crystal  space group  case  theory  remark  result
titanium at a Σ5 (001) twist grain boundary in face-centered cubic rhodium  -  replacing Rh, 1.38 solute atoms per nm²  r²SCAN + Landauer transport  this method missed its lab check on pure metals' clean boundaries; may not be converged  solute-induced increase in specific grain boundary resistance 0.050 fΩ m²; specific resistance 0.448 fΩ m²; mean electron reflection probability 51.6 %; G/A (Landauer) 1.152 ×10¹⁵ S/m²
gaseous TaCl2(OH)⁻  -  doublet, anion of: dichloro(hydroxo)tantalum  ωB97X-D3(BJ)  -  center-to-ligand Ta-Cl separation 2.370 Å; internuclear separation R(Ta–O) 1.907 Å; Cl–Ta–Cl interatomic angle 109 deg; θ(Cl–Ta–O) 125 deg
COH_ad → OH_ad + Cad step on the Ru/Si-terminated RuSi(110) slab (CsCl-type lattice)  -  -  harmonic transition-state theory on rev-vdW-DF2  this method missed its lab check on barriers; the surface itself rearranges; a lower minimum than the products' lies just after the saddle  log10 of the reverse rate constant in s⁻¹ at 300 °C, per site at unit coverages 0.9
amorphous SiO2 with 4.1 OH/nm²  -  reaction O-H* + Ru(chd)(CO)3 → O-Ru(CO)3(chd·H)* (Ru(chd)(CO)3 = tricarbonyl(1,3-cyclohexadiene)ruthenium) at a full inhibitor layer of trimethoxy(propyl)silane (bound by Si(nPr)(OMe)3 + H* → SiC5H13O2* + CH4O; 2.8 per nm²), less one molecule per cell,, simulation cell cross-section 1.45 nm²  optB88-vdW//r²SCAN+rVV10  not checked against measurements; one patch of a glass that a learned potential made; the slab has a lower form  ETS relative to the separated reactants 0.65 eV; Ea from the adsorbed state 1.63 eV; ΔETS, inhibited minus uninhibited surface, each at its best site 1.00 eV; ΔE_rxn (separated reactants → adsorbed products) 0.34 eV
orthorhombic Ru2Si  Pnma  ideal stoichiometry  RPBE + transition-state theory with r²SCAN vibrations  the same calculation in r2SCAN missed its lab check on diffusion in compounds; a lower path may exist  Ea(Si, ∥ c, 300 °C) for net transport, non-tracer 3.54 eV; lg D of Si parallel to c at 100 °C, mass-transport diffusivity rather than tracer diffusivity, D in cm² s⁻¹ -47.9; lg D of Si parallel to c at 300 °C, mass-transport diffusivity rather than tracer diffusivity, D in cm² s⁻¹ -31.2; lg D of Si parallel to c at 400 °C, mass-transport diffusivity rather than tracer diffusivity, D in cm² s⁻¹ -26.6
gas-phase conversion of Al(C2H5)3 to Al(C2H5)2Cl via protonolysis by HCl with release of C2H6  -  -  ωB97X-D3(BJ)  -  activation entropy at 298 K and 1 bar relative to the separated reactants on the singlet surface -144.0 J/(mol K); ΔZPE‡ (singlet, relative to separated reactants) 4.0 kJ mol⁻¹
chd adsorbed on Si-terminated Mo5Si3(110)  -  chd: 1,3-cyclohexadiene  detailed balance with unit sticking on rev-vdW-DF2  this method missed its lab check on binding energies  log10 of the desorption rate constant in s⁻¹ at 200 °C -0.4; log10 of the desorption rate constant in s⁻¹ at 300 °C 2.9; log10 of the desorption rate constant in s⁻¹ at 400 °C 5.2
melt-quenched amorphous InGaZnO4 (quench rate 270 K/ps)  -  O atom (bonded to 1 Ga and 2 Zn; to 2 Ga and 2 Zn without the defect; 3.41 Å from the defect) at an O vacancy holding two H (charge +2; as one H on metal and a hydroxyl; the missing O was bonded to 1 In, 1 Ga and 2 Zn; nearest metals Ga at 1.8 Å, In at 2.1 Å, Zn at 2.4 Å, Zn at 2.5 Å and In at 3.5 Å)  r2SCAN  not checked against measurements; a learned potential made the glass; without the cell's charged background, about 0.2 eV higher per unit of positive charge; with the core hole its sign may differ  initial-state chemical shift of the O 1s binding energy from its mean in the defect-free film 0.24 eV; ΔEB(O 1s, initial state) with respect to the same site in the defect-free cell -0.20 eV
cubic ZnTe  -  T = 300 K, BTE-RTA  HSE06 (partly with r²SCAN force constants) + Boltzmann transport (3- and 4-phonon and isotope scattering)  -  phonon mean free path ℓ at which the normalised accumulated κ is 10% 21 nm; phonon mean free path ℓ at which the normalised accumulated κ is 50% 420 nm; phonon mean free path ℓ at which the normalised accumulated κ is 90% 2300 nm
W6 cluster adsorbed on monolayer MoS2  -  unreacted with the surface  HSE06+D3(BJ)//r²SCAN+rVV10  the same calculation in r2SCAN+rVV10 missed its lab check; rests on an intact structure that is metastable against reacting with the surface  energy of the heaped or upright form less the flat-lying form -2.90 eV
cubic GaP  F-43m  screw-oriented perfect dislocation, Burgers vector 1/2⟨110⟩, line along ⟨110⟩, core structure: shuffle set, in the middle of a six-membered ring, dipole array with cores 19 Å apart  r2SCAN  this method missed its lab check; the lowest core is split in two, so its energy depends on the cell  core energy relative to the lowest-energy core structure in r2SCAN 0.062 eV/Å
I atom transfer from adsorbed SiI3OCH3 to the Si-terminated TaSi2(10-12) surface, leaving SiI2OCH3*  -  -  harmonic transition-state theory on optB88-vdW//rev-vdW-DF2  the same calculation in rev-vdW-DF2 missed its lab check on barriers  log10 kf(200 °C) in s⁻¹ 10.5; log10 kf(300 °C) in s⁻¹ 10.9; log10 kf(400 °C) in s⁻¹ 11.2; reactive sticking coefficient at 300 °C (log10) -0.9
cubic Ir  Fm-3m  strained along the (110) plane normal, no lateral cell relaxation  r2SCAN  past the first instability in r2SCAN  ΔV/V0 at 12% tensile strain 12.0 %; ΔV/V0 at 15% tensile strain 15.0 %; ΔV/V0 at 18% tensile strain 18.0 %; ΔV/V0 at 21% tensile strain 21.0 %
tetragonal (P42/nmc) ZrO2  -  clamped to the polar phase's (101) plane at -3% biaxial strain, in its own lowest orientation  LDA  the same calculation in r2SCAN+rVV10 missed its lab check  orientationally averaged static dielectric constant, clamped cell 32.0; out-of-plane static permittivity at fixed strain, fourfold axis about 45° from the film normal 34.1; lowest principal static dielectric constant at constant strain 19.5; middle eigenvalue of the static dielectric tensor at fixed strain 33.9; largest principal static dielectric constant at fixed strain 42.6
clean Ru(0001)  -  full inhibitor layer of 3-hexyne (bound by hexyne → C6H9* + ½ H2), in-plane cell area 1.57 nm², areal density of 3.2 molecules/nm²  r²SCAN+rVV10  -  mean C-Ru bond length to the surface 2.18 Å; mean charge of a molecule's largest adsorbed fragment from Bader analysis -0.70 e; μ_cell(inhibited) − μ_cell(uninhibited), positive for the positive end outward 1.50 e Å
single Ru adatom on the Ta(110) surface alloy with 25 at.% Ti in the outermost layer  -  -  transition-state theory on r²SCAN+rVV10 with PBEsol's prefactor  not checked against measurements; the slab's magnetism may be an artefact; the added element's arrangement is assumed  site-to-site jump frequency per path along the easiest direction at 25 °C 0.073 s⁻¹; site-to-site jump frequency per path along the easiest direction at 100 °C 36 s⁻¹; site-to-site jump frequency per path along the easiest direction at 250 °C 42000 s⁻¹; site-to-site jump frequency per path along the easiest direction at 400 °C 2.1e+06 s⁻¹